Compound  Symmetry  Theory  Remark  Result
Mn2Ni  No. 139  MEAM (force field)  not the ground state  isotropic shear modulus μ (Hill approximation) 51.24 GPa; Young's modulus (Voigt–Reuss–Hill average) 137.9 GPa; single-crystal elastic constant C11 235.7 GPa; single-crystal elastic constant C12 82.26 GPa; single-crystal elastic constant C13 125.5 GPa; single-crystal elastic constant C33 197.3 GPa
K4CdAs2  No. 166  GGA-PBEsol  -  isotropic shear modulus μ (Hill approximation) 7.82 GPa; Young's modulus (Voigt–Reuss–Hill average) 20.17 GPa; single-crystal elastic constant C11 28.67 GPa; single-crystal elastic constant C12 9.33 GPa; single-crystal elastic constant C13 7.50 GPa